First-principles data

- Pb$_2$Bi$_2$Te$_5$ [#164]: r2SCAN, with a core hole average Te 3d5/2 core-electron binding energy (CEBE) in the core-hole approach 572.59 eV, site-to-site spread in Te 3d5/2 binding energy (max − min) 0.89 eV